Simulation summary

compound	space group	system	method	remark	result
PbIn2O5	Cmcm, orthorhombic	-	DFT-r2SCAN	-	density 7.18 g cm⁻³; energy relative to competing phases 43 meV atom⁻¹; E_coh 4.20 eV/atom
PdCrTiO6	P42nm, tetragonal	-	DFT-r2SCAN	the magnetic order is undecided	maximum local magnetic moment 1.63 μ_B; magnetic polarization J 0.00 T; E(lowest non-FM order) − E(FM) -5 meV per magnetic atom
gadolinium gallium garnet (Gd3Ga5O12)	-	(110) slab	DFT-r2SCAN	-	E_surf 1.87 J/m²
CdGa4Sb4Se	R3m, rhombohedral	-	G₀W₀@r2SCAN (with r2SCAN's spin-orbit coupling added)	-	computed minimum direct band gap (G0W0+SOC) 0.41 eV; computed offset of the smallest direct gap above the band gap in G0W0 with SOC 0.00 eV